Q: What does PBEsol+DMFT give for Ca3Fe2O5F2 (I4/mmm)?
A: The largest screened d-shell local moment in the paramagnetic phase is 4.607 μB and the largest instantaneous d-shell moment m<sub>inst</sub> is 4.641 μB.

Task: estimate the PBEsol+DMFT result for FeCo<sub>2</sub>Ir<sub>2</sub>ZnGa<sub>2</sub> (No. 99).
Answer: largest screened d-shell local moment in the paramagnetic phase 2.698 μB and largest instantaneous d-shell moment m<sub>inst</sub> 2.881 μB

Q: What does PBEsol+DMFT give for WIr<sub>2</sub>Co (No. 40)?
A: The largest screened d-shell local moment in the paramagnetic phase is 0.311 μB, the largest instantaneous d-shell moment m<sub>inst</sub> is 1.497 μB and the quasiparticle mass enhancement 1/Z is 1.318.

Q: What does PBEsol+DMFT give for Mg<sub>5</sub>VO<sub>6</sub> (No. 12)?
A: The largest screened d-shell local moment in the paramagnetic phase is 2.922 μB and the largest instantaneous d-shell moment m<sub>inst</sub> is 2.994 μB.